First-principles data

Q: What does r2SCAN give for the fcc Cu Σ5(210)[001] symmetric tilt grain boundary with substitutional Au (0.14 nm² of boundary per Au atom, tensile test along the boundary normal at T = 0 K, in-plane lattice constants held fixed, 30-site bicrystal, shortest in-plane dimension 3.6 Å, boundary separation 12 Å) (remark: not checked against measurements; usually a few % past an instability)?
A: The ideal tensile strength (maximum normal stress) is 19.3 GPa.